Computed values

Formula  Symmetry  Case  Method  Remark  Result
orthorhombic N3VZr2  No. 71  (010) surface, 8.9 Å film  LDA  -  electronic DOS in a window of about ±0.2 eV centered on the Fermi energy 0.537 states/eV per atom; largest single-site spin moment (m_max) 0.002 Bohr magnetons
YNiZn3  P21/m  (100) surface, 12.1 Å film  PBEsol  -  electronic DOS in a window of about ±0.2 eV centered on the Fermi energy 0.638 states/eV per atom
orthorhombic Ir5Ta  No. 65  (100) surface, 5.8 Å film  HSE06  -  electronic DOS in a window of about ±0.2 eV centered on the Fermi energy 0.752 states/eV per atom
BiHfMg  -  (100) thin film, about 11 Å thick ({110} on the underlying tetragonal axes), with Hg for the outermost Mg  r²SCAN  -  electronic DOS in a window of about ±0.2 eV centered on the Fermi energy 0.357 states/eV per atom
YPtPdIn  F-43m  (110) surface, 4.7 Å film  PBEsol  -  electronic DOS in a window of about ±0.2 eV centered on the Fermi energy 0.517 states/eV per atom
tetragonal Nb3Ti4  No. 139  (110) surface, 6.9 Å film  r2SCAN+D3(BJ)  -  electronic DOS in a window of about ±0.2 eV centered on the Fermi energy 1.686 states/eV per atom
tetragonal Fe4NiPt3  No. 123  (110) surface, 3.8 Å film  SOGGA  -  electronic DOS in a window of about ±0.2 eV centered on the Fermi energy 1.025 states/eV per atom; spin polarisation of the electronic states near the Fermi level -56.83 %; largest single-site spin moment (m_max) 3.058 Bohr magnetons
orthorhombic BaSn2Zn  No. 63  (001) surface, 9.5 Å film  mBEEF  -  electronic DOS in a window of about ±0.2 eV centered on the Fermi energy 0.453 states/eV per atom
monoclinic Al2PdPt8  No. 12  (001) surface, 5.9 Å film  HSE06  -  electronic DOS in a window of about ±0.2 eV centered on the Fermi energy 0.459 states/eV per atom
TiRhSi  -  (100) film, about 12 Å thick, with Ta for the outermost Ti  PBEsol  -  electronic DOS in a window of about ±0.2 eV centered on the Fermi energy 0.665 states/eV per atom
Zr3FeCu  C2/m  (100) surface, 7.8 Å film  HSE06  -  electronic DOS in a window of about ±0.2 eV centered on the Fermi energy 0.726 states/eV per atom
orthorhombic CGeSiSn  No. 25  (010) surface, 13.2 Å film  r²SCAN  -  electronic DOS in a window of about ±0.2 eV centered on the Fermi energy 0.193 states/eV per atom
tetragonal Ag5Ga4  No. 139  (110) surface, 7.0 Å film  GAM  -  electronic DOS in a window of about ±0.2 eV centered on the Fermi energy 0.326 states/eV per atom
MgZr2Sn  I4/mmm  (100) surface, 6.5 Å film  MS1  -  electronic DOS in a window of about ±0.2 eV centered on the Fermi energy 0.867 states/eV per atom
tetragonal In2Ir2Sr  No. 129  (100) surface, 4.5 Å film  TASK  -  electronic DOS in a window of about ±0.2 eV centered on the Fermi energy 0.442 states/eV per atom
MgIr2In  Fm-3m  (110) surface, 4.5 Å film  HSE06  doubtful  electronic DOS in a window of about ±0.2 eV centered on the Fermi energy 0.543 states/eV per atom
rhombohedral CaMgSc2Zn4  No. 166  (10-10) surface, 4.1 Å film  r2SCAN+rVV10  -  electronic DOS in a window of about ±0.2 eV centered on the Fermi energy 0.924 states/eV per atom
monoclinic Mn3Pd7  No. 12  (100) surface, 13.6 Å film  PBEsol  not the ground state  electronic DOS in a window of about ±0.2 eV centered on the Fermi energy 0.825 states/eV per atom; spin polarisation of the electronic states near the Fermi level -2.54 %; largest single-site spin moment (m_max) 4.129 Bohr magnetons
trigonal Co7Ni2  No. 162  (0001) surface, 12.0 Å film  r²SCAN  -  electronic DOS in a window of about ±0.2 eV centered on the Fermi energy 0.860 states/eV per atom; spin polarisation of the electronic states near the Fermi level -68.25 %; largest single-site spin moment (m_max) 2.018 Bohr magnetons
tetragonal Ge2NdRu2  No. 139  (100) surface, 8.4 Å film  r2SCAN+rVV10  -  electronic DOS in a window of about ±0.2 eV centered on the Fermi energy 0.840 states/eV per atom
tetragonal LaOSn  No. 129  (100) surface, 8.1 Å film  HSE06  -  electronic DOS in a window of about ±0.2 eV centered on the Fermi energy 0.189 states/eV per atom
rhombohedral palladium monotelluride (PdTe)  No. 160  (11-20) surface, 16.6 Å film  PBEsol  -  electronic DOS in a window of about ±0.2 eV centered on the Fermi energy 0.377 states/eV per atom
Ta3WRu2  Imma  (001) surface, 6.7 Å film  PBEsol  -  electronic DOS in a window of about ±0.2 eV centered on the Fermi energy 0.994 states/eV per atom
monoclinic BiSe5Y6  No. 12  (010) surface, 6.1 Å film  PBEsol  -  electronic DOS in a window of about ±0.2 eV centered on the Fermi energy 0.615 states/eV per atom